Computed values

Crystal & Symmetry & System & Theory & Result \\
\hline
CsRbBa2I6 & Pmn21 & - & PET-MAD-S 1.6 (machine-learned potential) & formation energy per atom -2.12 eV/atom \\
CdSiAs2 & - & (11-20) film, about 8 Å thick (on the ordered crystal's own axes) & DFT-r2SCAN & E_vac − E_VBM 5.09 eV \\